Computed values

With r2SCAN ΔSCF, we obtain for the N(O)–Si(Hf) complex in monoclinic HfO2 (charge -1, on the O site with 4 Hf at 2.14 to 2.25 Å, atom: Si with 3 O at 1.66 to 1.70 Å and 1 N at 1.76 Å, part of the defect) (remark: such values missed their lab check; the frozen core may make Si's shifts 10 to 20% too large) a Si 2p XPS chemical shift vs. Si on the Hf site (q = 0) of -0.89 eV, an initial-state component of the Si 2p XPS chemical shift, referenced to silicon substituting for hafnium in the 0 charge state of -0.71 eV and a final-state relaxation contribution to the Si 2p BE shift (reference: Si on the Hf sublattice at charge 0) of -0.18 eV. Calculations on F(i) in ordered Ge0.25Si0.75 (P-4m2, tetragonal) (alloy with ordered site occupancies) with DD-RSH-CAM yield a r_min(F–Si), charge state q = +1 of 1.73 Å. Calculations on the reaction SiHCl3(g) → SiCl3* + H* (dissociative adsorption) at the two atoms of the upper terrace's last dimer (bare Si and bare Si) on otherwise H-terminated Si(001)-(2×1) with rebonded SB steps (cell cross-section 4.73 nm² parallel to the surface) with r2SCAN+rVV10 (remark: not checked against measurements) yield an E_ads of the unreacted molecule (negative = bound) of -0.34 eV and a reaction energy with the separated reactants as the zero of energy, to the product of -2.44 eV. With DFT-r2SCAN, we obtain for (Al, Ge)-codoped HfO2 in the antipolar Pbca structure (12.5% and 6.25% cation substitution, respectively, with compensating vacancies at 3.12% of O sites) (zero pressure, one Hf26Al4Ge2O62 SQS) (remark: not checked against measurements) a shortest axis of the pseudocubic unit cell of 5.000 Å, a pseudocubic lattice parameter bpc, with apc ≤ bpc ≤ cpc of 5.037 Å and a largest pseudocubic lattice parameter of 5.145 Å. Calculations on Ca-Ti codoped zincblende AlN with 16.7% and 16.7% of the cations replaced, respectively (zero pressure, one Al32Ca8Ti8N48 SQS) with r2SCAN+rVV10 yield an effective coordination number (ECN) of N of 3.5 and an average bond length lav of N of 1.922 Å. With r2SCAN+rVV10, we obtain for tetragonal P42/nmc HfO2 with Al and Ta substituting 6.25% and 6.25% of the cations, respectively (coherent with the (001) plane of the polar phase at +2% biaxial strain, in its own most stable orientation, one SQS supercell (Hf28Al2Ta2O64)) (remark: this method missed its lab check; the tetragonal cell is distorted, and is tetragonal only on average) an εr^S (static, mean) of 31.9, a static permittivity normal to the film at fixed strain, with its fourfold axis in the film's plane of 32.6, an ε_min^S (static, smallest principal value) of 16.8, an ε2^S (static, ε1^S ≤ ε2^S ≤ ε3^S, principal values) of 32.4 and a highest principal static relative permittivity at constant strain of 46.4. Calculations on a hydroxyl's O at interstitial H (charge +1) in amorphous-phase InGaZnO4 with r2SCAN with half a core hole (remark: such values missed their lab check; a learned potential made the glass; some sites aren't minima in HSE06; some sites include a lasting rearrangement of the glass) yield a center of gravity of the O K-edge absorption between 528 and 548 eV, averaged over the 4 sites with 1 In and 1 Zn nearest neighbors (1 eV broadening, calibrated against the experimental ZnO peak) of 539.93 eV, a center of gravity of the O K-edge absorption between 528 and 548 eV, averaged over the 11 sites with 1 In and 2 Zn nearest neighbors (1 eV broadening, calibrated against the experimental ZnO peak) of 540.19 eV, an O K-edge onset shift relative to the same atom without the defect, averaged over 61 sites of 2.03 eV, a shift of the O K-edge absorption threshold with respect to the same atom in the absence of the defect, minimum across 61 sites of 0.95 eV, a change in onset energy of an atom's O K-edge absorption on introducing the defect, highest of 61 sites of 2.96 eV and a 1σ dispersion of the change in onset position of the oxygen K absorption edge over 61 sites of 0.38 eV. Calculations on the gas-phase reaction Al(CH2CHCH2)(N(CH3)2)2 → Al(CH2CHCH)(N(CH3)2) + HN(CH3)2 with transition-state theory on ωB97M-V//PBE0-D3(BJ) with Lindemann falloff (remark: this method missed its lab check on main-group rates; the saddle lies below the separated products) yield a log10 of the first-order rate constant in s⁻¹ at 300 °C under 100 Pa of N2 of -1.7. With PBE0-D3(BJ)//ωB97X-D3(BJ), we obtain for the protonolysis channel of the gas-phase MoCl5 + (CH3)2NNH2 reaction leading to Mo(CH3N(CH3)NH)Cl4 + HCl (remark: the same calculation in ωB97M-V missed its lab check on transition metals' reaction enthalpies) a molar reaction enthalpy ΔrH at T = 298 K of -68.7 kJ/mol. Calculations on the Cl⁻ + GeI3⁺ ion-pair channel of gas-phase GeClI3 under electron impact with PBE0-D3(BJ)//ωB97X-D3(BJ) (remark: not checked against measurements) yield a thermochemical threshold Eth(0 K) of 7.54 eV. With RPBE, we obtain for Mg on B's site next to interstitial H in h-BN (P63/mmc) (at the measured lattice, charge 0, Cs symmetry, local vibrational mode: the only one, mainly a stretch of N-H) a harm. freq. of 3313 cm^-1. Calculations on ZrO2 in the polar orthorhombic (Pca2₁) phase with anion-site N (3.12%) and compensating vacancies on 1.56% of the O sites ((001)-oriented layer strained 0% along both in-plane axes, Zr32O61N2 cell) with r2SCAN+rVV10 (remark: not checked against measurements) yield a unit-cell parameter a of 5.266 Å, a b of 5.064 Å and a lattice constant c of 5.102 Å.